crystal & space group & theory & result \\
\hline
KIrTe2 & P-3m1 & optB88-vdW & theoretical minimum direct band gap 0.995 eV \\
rhombohedral Ba$_{4}$ClHN$_{2}$ & R$\bar{3}$m & HSE06 hybrid DFT & theoretical minimum direct band gap 2.047 eV; direction-averaged hole mass m$_{h}$ (harmonic mean) 1.534 mₑ; G$_{VRH}$ 19.95 GPa; E$_{Hill}$ 51.06 GPa; c$_{11}$ 69.39 GPa; c$_{12}$ 28.42 GPa \\